First-principles data

Crystal  Symmetry  Functional  Remark  Formation energy referenced to the Cm phases of MgZn<sub>2</sub>O<sub>3</sub> and MgCd<sub>2</sub>O<sub>3</sub> [meV atom⁻¹]
Mg2ZnCd3O6  Cm  DFT (LDA)  doubtful: it includes the strain energy of another functional's geometry  11.58